DFT results

* La$_{2}$TaNbO$_{8}$ (lanthanum tantalum niobium oxide) (Cm, monoclinic): DFT (LDA) (remark: doubtful) directionally averaged hole effective mass (harmonic mean) 2.571 mₑ